In2Ge [Fm-3m], (110) surface, 9.5 Å film
functional: WC
work function: 4.01 eV

(101) Cs2VCl4Br2 surface [I4/mmm, No. 139], slab thickness = 11.9 Å
functional: r2SCAN
mean distance to the nearest neighbour: 2.648 Å
distance between the film's outermost nuclei: 9.100 Å
shortest distance between two atoms: 2.300 Å

La2CoPtGe4 [Amm2], (110) surface, 4.6 Å film
functional: HSE12s
remark: doubtful: it includes the strain energy of another functional's geometry
surface energy: 1.29 J/m²

Ca2CuGe2 [C2/m], (010) surface, 8.6 Å film
functional: LDA
density of states within about 0.2 eV of the Fermi level: 0.457 states/eV per atom

CsVCl6 [C2/m, No. 12]
functional: PBEsol
remark: without LO-TO splitting
top optical phonon: 343 cm⁻¹

LaGaTeS [Pm, No. 6]
functional: r2SCAN
remark: doubtful
mean electron mass: 1.96 electron masses

TlGeF2Br [P21/m, No. 11]
functional: LDA
hole mass (harmonic mean over directions): 0.894 m_e

Cu2ZrTe3 [C2/m], (001) surface, 21.4 Å film
functional: r2SCAN+D3(BJ)
work function: 4.22 eV